Calculated properties

compound & symmetry & functional & result \\
\hline
PtCo$_3$Si$_4$ & Amm2 & GGA-PBEsol & unit-cell edge length a 3.431 Å; lattice parameter b 5.657 Å; unit-cell edge length c 9.690 Å; ρ 8.550 g/cm^3; mean nearest-neighbor separation 2.336 Å; shortest Co–neighbor distance in the first coordination shell 2.304 Å \\
ordered PbS$_{0.125}$Te$_{0.875}$ & Pmmm & GGA-PBEsol & unit-cell edge length a 4.506 Å; lattice parameter b 9.017 Å; unit-cell edge length c 12.78 Å; ρ 8.262 g/cm^3; mean nearest-neighbor separation 3.143 Å \\